Computed values

Formula & Case & Theory & Remark & Result \\
\hline
Sn_Ga + H near the interface of amorphous HfO2 on amorphous InGa3Zn2O8 & z = 1.2 Å into amorphous InGa3Zn2O8, with z = 0 at interface 1 & HSE & one site in one model; one charge is only metastable; includes a wider rearrangement of the stack; this method missed its lab check & transition level above valence band of amorphous InGa3Zn2O8 (+2/+1) 4.64 eV \\
In interstitial near the amorphous Al2O3/amorphous InGa3Zn2O8 interface & 2.8 Å into the amorphous InGa3Zn2O8 from interface 1, bonded to 6 O at charge +3, bonded to 1 Ga + 3 O at charge +1 & HSE & one site in one model; a metastable level; the glass itself may hold the carrier; this method missed its lab check & transition level above valence band of amorphous InGa3Zn2O8 (+2/+1) 2.53 eV; transition level below conduction band of amorphous InGa3Zn2O8 (+2/+1) 0.33 eV; transition level above valence band of amorphous Al2O3 (+2/+1) 2.29 eV; transition level below conduction band of amorphous Al2O3 (+2/+1) 3.15 eV \\